1. gaseous ZnMe(SiMe3), name: methyl(trimethylsilyl)zinc: binary-encounter-Bethe (BEB) theory on G0W0 levels//ωB97X-D3(BJ) (remark: not checked against measurements) electron impact energy at maximum σ_ion 70 eV
2. α-cristobalite SiO2(101) slab bearing 4.9 single silanols (≡Si-OH) per square nanometer of surface, band of the Ru-N stretch of NH bonded to N and Ru (one mode per cell) at the reacting site after the step O-Ru(EtCp)* + N2H4 → O-Ru(NHNH2)* + EtCpH (earlier: Ru(EtCp)(dmpd) binds at O-H and loses dmpd as Hdmpd; dmpd = 2,4-dimethylpentadienyl), 1.6 nm² per periodic cell: r2SCAN+rVV10 (remark: such values missed their lab check in r2SCAN+rVV10; the product may have lower forms; less sure, as it couples to atoms that were held) harmonic frequency 523 1/cm, vibrational wavenumber in the harmonic approximation with hydrogen exchanged for deuterium 504 1/cm
3. In-Ga-Zn oxide (amorphous, 1:3:6 metal atomic ratio), Ga atom (bonded to 6 O; to 5 O without the defect; 2.68 Å from the defect) at interstitial H (charge -1; as a hydroxyl; nearest metals Zn at 2.5 Å, Ga at 2.5 Å, Zn at 2.5 Å, Ga at 2.7 Å and Zn at 3.0 Å): r²SCAN (remark: not checked against measurements; a learned potential made the glass; metals trap two of the electrons, and in HSE06 such forms are almost never as stable as charge +1; includes a lasting rearrangement of the glass; without the cell's charged background, about 0.2 eV higher per unit of positive charge; with the core hole its sign may differ) ΔE_B(Ga 1s, initial state) with respect to the pristine-film Ga average -0.30 eV, Ga 1s BE shift (initial state only, same atom, defective minus pristine) -0.22 eV
4. interstitial Cl near the interface of amorphous Al2O3 on amorphous InGa3Zn2O8, 1.3 Å into the amorphous InGa3Zn2O8 from interface 2, bonded to 1 Ga + 1 In + 1 Zn at charge +1, bonded to 1 Ga + 1 Zn at charge -1: r²SCAN (remark: one site in one model; a metastable level in HSE06; the glass itself may hold the carrier; includes a wider rearrangement of the stack; the defect moves or rebonds away from this site; the same calculation in HSE06 missed its lab check) defect level (0/-1) above E_V of a-InGa3Zn2O8 0.34 eV
5. reaction AlH3(N(CH3)3)* → AlH2(N(CH3)3)* + H* on Al/Cu-terminated θ-CuAl2(101): RPBE//rev-vdW-DF2 (remark: this method puts whole depositions too far uphill; a bond is so stretched that an adsorbate may be little more than its pieces) reaction energy for separately adsorbed reactants and products -0.44 eV
6. diffusion of the interstitial H along the Σ7 (321)[-111] symmetric tilt grain boundary in CsCl-type RuAl: PBEsol (remark: not checked against measurements) segregation energy referenced to the identical defect in bulk RuAl (negative values favor segregation) -0.43 eV
7. antiparallel bilayer of MgCl2 on ZrS2 with AbC CbA stacking, stacking written from the bottom layer up, anion sites capitalized, lattice mismatch fully accommodated by strain: LDA (remark: not checked against measurements) E_tot − E_tot(AbC AcB stacking) 47.59 meV per unit cell, interlayer gap Δz between the interfacial atomic planes 3.496 Å, out-of-plane potential difference (top minus bottom, in vacuum) 138.7 mV
8. zircon-type ZrSiO4, complex of interstitial hydrogen and fluorine substituting for oxygen, charge -1, spin 1/2, about C1 symmetry, nucleus: F with 1 Si at 1.96 Å, 1 H at 2.03 Å and 2 Zr at 2.25 to 2.30 Å, part of the defect, 2.3 Å from the atom with the most spin: HSE06 spin density integrated over the atom's Voronoi cell 0.022 electrons, p contribution to the site's PAW-sphere spin magnetisation 0.001 electrons
9. AlN(0001), with three F for every four top Al atoms, Zn atom (in C2H5Zn; bonded to C, and to 3 F of the surface) of reacted ZnEt2 (split into C2H5Zn (on F) and C2H5 (on Al)), coverage 1.00 per nm²: HSE06 ΔSCF on r2SCAN+rVV10 geometries (remark: its lab check passed, but had no case like this; the slab has an unscreened polarization field; the slab's own field lowers the top's lines by roughly 0.55 eV against the substrate's; its calibration, in a metal, may not carry over; other products may be lower) Zn 2p3/2 binding energy (referenced to the vacuum level of the adsorbate-free surface, calibrated to one measured line) 1027.95 eV
10. a-Si3N4 slab carrying 4.3 F and 4.3 NH per nm² of surface, etch step (*N)3SiF + HF(g) + HF(g) → (*N)2SiF2 + *NH + HF(g) (HF breaking the Si-N back bond, with a second HF as the proton's relay), site: Si, initial bonds: F 1.58 Å, N 1.73 Å, N 1.77 Å, N 1.80 Å, bond broken: 1.80 Å, cell area: 1.16 nm²: rev-vdW-DF2//r2SCAN+rVV10 (remark: not checked against measurements; its edge-sharing tetrahedra may be unusually reactive; one patch of a glass that a learned potential made; one site of one small amorphous model; the surface is metastable, as it has a lower form) energy of reaction for infinitely separated reactants and products -1.81 eV, reaction energy before product desorption (relative to isolated reactants) -2.45 eV, E_des of the gaseous product 0.64 eV
11. bare monoclinic HfO2(-111), Si atom (in C4H12NSi; bonded to 2 H and N, and to O of the surface) of the adsorbed product of the step SiH2(NEt2)2 → SiH2(NEt2)* + NEt2*, coverage 0.76 per nm²: r2SCAN+rVV10 (remark: the product may have lower forms) bond length d(Si-H) 1.48 Å, bond length d(Si-N) 1.78 Å, length of the Si-O bond to the substrate 1.62 Å, vertical offset Δz from the highest non-H atom of the pre-adsorption surface 1.6 Å
12. complex of one nitrogen vacancy and 2 hydrogen atoms near the interface of Al2O3 on GaN(0001), d = 6.2 Å into GaN, interface 2: N-polar GaN(000-1)/Al2O3: r²SCAN (remark: one site in one model; shallow levels aren't counted; the passivant doesn't stay bonded at the defect) stable charge state at the VBM of GaN 3 e, most stable defect charge when the Fermi energy is at the bottom of the GaN conduction band 1 e
13. α-Al2O3 (surface orientation (0001), no adsorbates), ordered monolayer of the phosphonic acid C11H26NO3P (R-PO(OH)2 → RPO3H* + H*, R = 11-aminoundecyl, H* on a surface anion), Γ = 5.11 molecules nm⁻², 1/cell: rev-vdW-DF2 (remark: protons moved, so the layer isn't quite the equation's product; includes a rearrangement of the surface) number of gauche dihedrals in the tail chains 0 per cell, mean number of surface anchoring bonds 3 per molecule, average length of the bonds between the molecule's oxygen and surface aluminum 1.84 Å
14. pristine Au(111), ordered monolayer of the carboxylic acid C11H5F17O2 (R-COOH → RCOO* + ½ H2, R = 1H,1H,2H,2H-perfluorodecyl), Γ = 2.29 molecules nm⁻², 1/cell: optB88-vdW on rev-vdW-DF2 geometries (remark: this kind of calculation missed its lab check; such changes were mostly too negative; noisy by about 0.05 eV; without the herringbone reconstruction) work function change upon coating 0.72 eV
15. ScAl7N8 (Cm), Ce on Sc's site, an ordered alloy: G₀W₀@r2SCAN + r2SCAN relaxation energies (remark: less sure for a partly filled d or f shell; the host's gap may be too narrow; a doubtful quasiparticle; not converged with the cell's size; not checked against measurements) (0/+) donor level above the valence band 3.20 eV
16. elementary step *H2O2 → 2 *OH on Mo(110) in the presence of 1.8 preadsorbed CH2CHCHCH2 species per nm², slab cell with a surface area of 1.12 nm²: harmonic transition-state theory on RPBE//rev-vdW-DF2 (remark: the layer has a lower arrangement that the search missed; a lower path, on which other bonds change too, may exist; no saddle, as the path falls straight to the products; may be too fast, as any rise to the separated fragments isn't counted; a reactant or product has no intact minimum) log10 of the backward rate constant in site⁻¹ s⁻¹ at 300 °C and unit coverages -27.4
17. the reaction Ti(CH3)2Cp2* + H* → Ti(CH3)Cp2* + CH4* on Si/Ti-terminated Ti5Si3(0001): rev-vdW-DF2 (remark: this method missed its lab check; the program warned about an electronic state) barrier height from the separately adsorbed reactants 2.34 eV
18. acac-release step SiH3OC(CH3)(CHC(CH3)(O))* ⟶ acac* + SiH3* at the Ir(100) surface, acac: acetylacetonate: harmonic transition-state theory on optB88-vdW//rev-vdW-DF2 (remark: the same calculation in rev-vdW-DF2 missed its lab check on barriers; the path may rise further; it probably has a faster way to split; only an estimate, as no saddle converged; a reactant or product has no intact minimum; further bonds break past the saddle) log₁₀ of the surface reaction probability per collision from the gas phase at 300 °C 0.0
19. In-Ga-Zn oxide (amorphous, 1:1:4 metal atomic ratio), O atom (bonded to 1 In, 1 Ga and 2 Zn; 3.47 Å from the defect) at an O vacancy with one H 4.2 Å away (charge -1; as H on metal; the missing O was bonded to 4 Zn; the metals nearest to the vacant site are Zn at 1.5 Å, Zn at 1.7 Å, In at 2.1 Å, Zn at 2.7 Å and Zn at 3.3 Å): r²SCAN (remark: such values missed their lab check; a learned potential made the glass; it may ionize in a larger cell; metals trap two of the electrons, and in HSE06 such forms are almost never as stable as charge +1) ¹⁷O quadrupole coupling constant (C_Q) 2.48 MHz, asymmetry parameter of the nuclear quadrupole interaction 0.27
20. Si3N4 on polar GaN surfaces, N atom (bonded to 4 Ga at 1.93 to 1.97 Å; 3.2 Å from the defect's centre; 5.9 Å into the GaN from the interface at the N face (000-1) of GaN) at an N vacancy (charge -1; 6.0 Å into the GaN from the interface at the N face (000-1) of GaN) in a stack: r2SCAN ΔSCF on HSE06 geometries (remark: atoms' shifts narrowly missed their lab check; one small model of the interface) ΔE_B(N 1s) with respect to the mean E_B inside the GaN without the defect -0.56 eV
21. 3C-SiC (F-43m), Ru on Si's site, net spin 1 μB at charge +1 and 0 μB at charge 0: r²SCAN (remark: such barriers missed their lab check, and real ones can be far lower) classical electron-capture energy barrier from the crossing of the configuration-coordinate curves, initial charge +1 1.07 eV, Marcus barrier for electron capture in charge state +1 1.09 eV, classical barrier for hole capture at charge state 0 (configuration-coordinate diagram) 0.15 eV, E_b (Marcus), hole capture, q = 0 0.14 eV
22. Zn(C2H5)2 adsorbed on the Ru(0001) surface precovered with 9.8 × 10^14 O atoms/cm², slab cell with a surface area of 1.02 nm²: optB88-vdW//rev-vdW-DF2 (remark: the same calculation in rev-vdW-DF2 missed its lab check on clean surfaces; it may split as it lands) adsorption energy E_ads (negative = bound) -1.33 eV
23. amorphous Al2O3/amorphous InGaZn4O7 heterostructure, O atom (bonded to 3 Al at 1.73 to 2.01 Å; 1.4 Å from the defect's centre; 2.3 Å into the amorphous Al2O3 from the interface) at an O vacancy with added 2 H (charge +2; 1.4 Å into the amorphous Al2O3 from the interface) in a stack: r2SCAN ΔSCF on HSE06 geometries (remark: atoms' shifts narrowly missed their lab check; one small model of the interface; includes a wider rearrangement of the stack) E_B − ⟨E_B⟩ for O 1s (average taken inside the amorphous Al2O3 without the defect) 0.57 eV
24. beryllium-doped wurtzite ZnO (25% of cation sites), film orientation (0001), +3% biaxial strain, single quasi-random Zn36Be12O48 supercell, lowest unconstrained path located for switching 48 formula units: r²SCAN (remark: not checked against measurements) energy barrier for polarization reversal 40.1 meV per formula unit